Simulation summary

According to HSE06, Ge on Al's site next to Ge on Al's site in wurtzite AlN (P63mc) (charge +1, spin 1/2, about Cs symmetry, nucleus: Al with 4 N at 1.87 to 1.89 Å, 3.17 Å from the atom with the most spin, mean of 2 alike) (remark: this charge is never the stable one; the isotropic part lacks core polarization) has a ²⁷Al principal hyperfine constant A$_{ii}$ (smallest in magnitude) of -8.29 MHz, an intermediate-magnitude principal component of A(²⁷Al) of -8.97 MHz and a principal ²⁷Al hyperfine coupling of largest magnitude of -9.72 MHz.